Calculated properties

compound & system & theory & remark & isotropic hf interaction constant a of ⁶⁹Ga [MHz] & axial hyperfine coupling constant b of ⁶⁹Ga (with A∥ = a + 2b) [MHz] \\
\hline
GaN & Tc atom occupying a Ga lattice site, charge +2, spin 1, about C3v symmetry, nucleus: Ga with 4 N at 1.94 to 1.95 Å, 5.24 Å from the atom with the most spin & r2SCAN on HSE06 geometries & the isotropic part lacks core polarization; in a test radical the isotropic part was over 25% off the all-electron value & -1.19 & 0.15 \\